Simulation summary

* C6H14N2 in P21/c, +0.75% biaxial strain in the (001) plane: HSE06+D3 longest distance from C to its first shell of neighbours 1.105 Å
* α-tetrathiafulvalene (C6H4S4) in P21/c, at 0.5 GPa: r2SCAN+D3(BJ) longest distance from C to its first shell of neighbours 1.351 Å, change in volume -3.543 %
* C4H4O2 in P21, +2% biaxial strain in the (001) plane: HSE06+D3 longest distance from C to its first shell of neighbours 1.429 Å, strain normal to the (001) plane -1.937 %
* C₅H₅NO₃S in #14, at 2 GPa: r2SCAN+D3(BJ) longest distance from C to its first shell of neighbours 1.385 Å, change in volume -7.775 %
* C34H20F4O2 in P-1, at 6 GPa: r2SCAN+D3(BJ) longest distance from C to its first shell of neighbours 1.440 Å, change in volume -18.41 %
* Pb₄Ge₇C₅ in #6, at 5 GPa: r²SCAN longest distance from C to its first shell of neighbours 2.009 Å, change in volume -8.473 %
* C₅FeO₅ in #15, at 1 GPa: HSE06+D3 longest distance from C to its first shell of neighbours 1.146 Å, change in volume -8.150 %
* Zr₃PbC in #63, -1.6% biaxial strain in the (010) plane: r²SCAN longest distance from C to its first shell of neighbours 2.318 Å, strain normal to the (010) plane 2.753 %